DFT results

Calculations on CsPt2Se3 (space group R-3m) with DFT-r2SCAN yield a high-frequency dielectric constant of 8.39.